First-principles data

Compound	Functional	Sn-C distance (reacting bond in the first reactant) [Å]	Sn-C Mayer bond order (reacting bond in the first reactant)	Hirshfeld charge on the Sn in the first reactant [e]	H-O distance (reacting bond in the second reactant) [Å]	H-O Mayer bond order (reacting bond in the second reactant)
the gas-phase protolysis Sn(CH3O)2(CH3)2 + CH3OH → Sn(CH3O)3(CH3) + CH4	ωB97X-D3(BJ)	2.11	1.07	0.66	0.96	0.98